First-principles data

According to mBJ, LiAg7O4 (space group C2/m) has a hole mass (harmonic mean over directions) of 0.690 m_e.
According to r2SCAN, indium(I) selenide (space group I4/mmm) (remark: doubtful: it relaxed to a cell whose proportions differ from the given one's by over 8%) has a volume of 31.6 Å³/atom.
At the PBE level, ordered GeS0.125Se0.875 (space group Cm) (remark: doubtful: it includes the strain energy of another functional's geometry) shows a formation energy of -0.23 eV/atom.
At the rigid-ion Morse (force field) level, ordered Mg0.5Zn0.5Sc2O4 (space group F-43m) (remark: without LO-TO splitting) shows a highest zone-center phonon of 740 cm-1.
At the PBE level, HT-clinoenstatite magnesium metasilicate shows a shortest distance from O to its first shell of neighbours of 1.608 Å and a longest distance from O to its first shell of neighbours of 1.682 Å.
According to LDA, ordered Ge0.2Si0.8C (space group I-4m2) (+2.4% biaxial strain parallel to (001)) (remark: doubtful) has a hole mass (harmonic mean over directions) of 0.569 m_e.
At the LDA level, ordered SnMoS0.5Se3.5 (space group P3m1) (-1.6% biaxial strain parallel to (11-20)) shows a density of states within about 0.4 eV of the Fermi level of 0.386 states/eV per atom.
At the WC level, the lanthanum yttrium aluminum oxide LaYAl2O6 (space group R32) (+2.4% biaxial strain parallel to (0001)) shows a calculated smallest direct gap of 4.539 eV.
At the PBEsol level, ordered Sn0.5Ge0.5 (space group Imm2) (uniaxial strain ε = -1% along [010]) shows a density of states within about 0.2 eV of the Fermi level of 0.089 states/eV per atom, an energy relative to the unstrained cell of 0.727 meV/atom and a uniaxial stress, positive in tension of -0.777 GPa.
At the TPSS level, Pd3NiGe2Si2 (space group Pm) shows a volume of 14.8 Å³/atom.
At the r2SCAN level, the indium aluminum oxide InAlO3 (space group R32) (remark: doubtful) shows a hole mass (harmonic mean over directions) of 1.752 m_e.
According to revPBE+SOC, the zirconium nitride Zr2N (space group P42/mnm) has a density of states within about 0.2 eV of the Fermi level of 0.508 states/eV per atom.
According to MACE-MPA-0+D3(BJ) (machine-learned potential), alpha-lithium gallium oxide (space group R-3m) (uniaxial strain ε = -1.2% along [11-20]) has an energy relative to the unstrained cell of 1.169 meV/atom and a uniaxial stress, positive in tension of -3.610 GPa.
At the MACE-MPA-0 (machine-learned potential) level, the gallium vanadium carbide GaVC2 (space group R3m) shows a formation energy of 0.29 eV/atom.
According to GFN1-xTB (tight binding), ordered Hf0.25Ti0.75O2 (space group Cm) (-1% biaxial strain parallel to (100)) has an energy relative to the unstrained cell of 1.222 meV/atom and a mean in-plane stress, positive in tension of -1.754 GPa.
According to PBEsol, the aluminum gallium phosphide AlGa2P3 (space group I-4m2) (+1% biaxial strain parallel to (001)) has a volume of 20.4 Å³/atom.